1. Ta₅Co (space group P4/mmm): MACE-MPA-0 (machine-learned potential) second-order elastic constant C44 36.62 GPa, νH 0.400, vL (polycrystal) 4.091 km/s, transverse wave speed cT in a polycrystalline solid 1.671 km/s, θD from elastic constants 219.5 K
2. Ba₂CdSe₂F₂ (space group P4̄m2): HSE heat of formation -2.61 eV per atom
3. rhombohedral LaGaO₃ (space group R3̄c): HSE calculated lowest direct bandgap 5.673 eV; vs lab value: LaGaO3 (orthorhombic perovskite, Pnma): band gap = 4.4 eV
4. Pd₃Ni₃Ag₂AuSn₆ (space group R3), (101̄0) plane strained biaxially by +2%: HSE electronic DOS in a window of about ±0.4 eV centered on the Fermi energy 0.273 states/eV per atom, strain energy 7.060 meV/atom, mean biaxial stress (tension positive) 3.123 GPa
5. YAlTa₂O₈ (space group P2): MACE-MPA-0 (machine-learned potential) mean atomic volume 11.9 Å³ per atom
6. SnGe₂SeTe₂ (space group Immm): r²SCAN heat of formation -0.11 eV per atom
7. Sr₃Sc₂O₆ (space group I4/mmm): GGA-PBEsol mean atomic volume 14.7 Å³ per atom
8. CaCu₂O₃ (space group Pmmn), ε_[100] = +1.5%, uniaxial: optB88-vdW electronic DOS in a window of about ±0.4 eV centered on the Fermi energy 0.306 states/eV per atom, strain energy 1.287 meV/atom, uniaxial stress (+ tensile, − compressive) 1.923 GPa